{"formula": "tungsten disilicide (WSi2)", "sg": "I4/mmm, #139", "case": "diffusion of interstitial He, rate-limiting transition state for 3D diffusion, He adjacent to 1 W", "xc": "DFT-r2SCAN", "lower vibrational energy ħω of He perpendicular to the migration path (host atoms fixed) [meV]": 77, "vibrational quantum of He for the higher of two modes orthogonal to the reaction coordinate (rigid host) [meV]": 185}
{"formula": "Ti2AlC", "sg": "P63/mmc", "case": "He trapped at a vacancy of Al, He next to 3 Ti", "xc": "DFT-r2SCAN", "He LVM energy (lowest of 3 modes, fixed host) [meV]": 34, "second-lowest of the three local vibrational mode energies of He (host atoms fixed) [meV]": 34, "highest He vibrational frequency ħω in the rigid-lattice approximation [meV]": 47}